{"formula": "reaction Mo(CH2CHCH2)Cp(CO)2* → Mo(cyclo[CCHCHCHCH])(CH2CHCH2)(CO)2* + H* on Mo(321) precovered with 10.8 NH per nm²", "case": "slab area 1.67 × 10⁻¹⁴ cm² per cell", "xc": "RPBE//rev-vdW-DF2", "remark": "an adsorbed state may be short-lived; it may split as it lands; the barrier may be far too high, as the top wasn't joined to the reactant; no saddle, as the path falls straight to the products; the reactant is unbound in this method, so this means little", "proposed-path barrier height above the adsorbed initial state [eV]": 1.73}
{"formula": "amorphous In-Ga-Zn oxide (In:Ga:Zn = 1:1:2)", "case": "In atom (with a share of the trapped electrons; neighbours O at 2.14, 2.16, 2.18 and 2.32 Å; nearest metal Ga at 2.58 Å; 4.2 Å from the defect) at interstitial H (charge -1; as a hydroxyl; nearest metals Zn at 2.5 Å, Ga at 2.5 Å, Zn at 2.6 Å, Ga at 2.7 Å and Zn at 2.8 Å)", "xc": "HSE06 ΔSCF on r²SCAN geometries", "remark": "not checked against measurements; a learned potential made the glass; metals trap two of the electrons, and in HSE06 such forms are almost never as stable as charge +1; includes a lasting rearrangement of the glass; without the cell's charged background, about 0.2 eV higher per unit of positive charge", "core-electron binding energy shift ΔCEBE of In 3d from the In mean in the defect-free film [eV]": -0.41}
{"formula": "gaseous Ga2(tBu)4(CH5N2)2 in the saturated vapor over solid Ga2(tBu)4(CH5N2)2 (CH5N2 has SMILES C[N-]N)", "case": "molecular crystal, space group P21/c, 2 formula units per primitive cell, hypothetical packing copied from the Al analogue, an ordered model of a disordered crystal", "xc": "rev-vdW-DF2", "remark": "this method missed its lab check on differences between like compounds; melting and decomposition are ignored; this method overstates metal-organics' vapor pressures, on average over tenfold; this functional's sublimation energies depend on the pseudopotentials", "mol. frac. at temp. where VP is 1 Torr": 0.96}
{"formula": "hydrogen interstitial defect in a-In-Ge-O, In/Ge = 5/1", "xc": "DD-PBE0", "remark": "a learned potential made the glass; not checked against measurements", "site-to-site spread (1σ) in the (+1/-1) defect level with only the hydride included in charge state -1 [eV]": 0.19}
{"formula": "adsorbed Al(N(CH3)2)2[MeC(NMe)2] on the aluminum/ruthenium-terminated (110) surface of RuAl", "case": "Me-amd: N,N'-dimethylacetamidinate", "xc": "r²SCAN+rVV10//rev-vdW-DF2", "remark": "the same calculation in rev-vdW-DF2 missed its lab check on binding energies; the slab's lower magnetic state isn't used", "harmonic Gibbs free energy of adsorption at 10 Pa and 200 °C [eV]": -1.21, "harmonic Gibbs free energy of adsorption at 10 Pa and 300 °C [eV]": -0.82, "harmonic Gibbs free energy of adsorption at 10 Pa and 400 °C [eV]": -0.43}
{"formula": "AlH3 + NiCl2 → AlH3Cl + NiCl reaction with all species adsorbed on Al-terminated Ni2Al3(10-11)", "xc": "optB88-vdW//rev-vdW-DF2", "remark": "this method puts whole depositions too far uphill", "ΔrE for separately adsorbed species [eV]": -0.05}
{"formula": "scission of the silicon–oxygen bond of Si(OH)3-OB(OH)2, a cluster model of borosilicate glass, by HF plus HCl in water", "case": "1 M pre-complexed etchant, +3 explicit H2O, associative route", "xc": "r²SCAN-D4/SMD//B3LYP-D4", "remark": "this method missed its lab check", "free energy of the product complex with respect to the isolated reactants at 25 °C [kJ/mol]": -4.8}
{"formula": "cubic diamond (carbon)", "case": "Si_C–V_C center, charge 0, spin 1, about D3d symmetry, nucleus: Si with 6 C at 1.98 to 1.99 Å, part of the defect, 1.98 Å from the atom with the most spin", "xc": "HSE", "remark": "the isotropic part lacks core polarization", "²⁹Si isotropic hyperfine coupling constant [MHz]": 94.9, "anisotropic part b of the silicon-29 hyperfine interaction (where A∥ = a + 2b) [MHz]": -1.67}